Computed values

Q: What does MS-B86bl give for Cd2TeSe (space group P3m1)?
A: The calculated band gap is 0.47 eV.

Task: estimate the HSE06 result for the (10-10) surface of Ni2AuIn (space group P6mm) (10.2 Å film).
Answer: calculated band gap 0.00 eV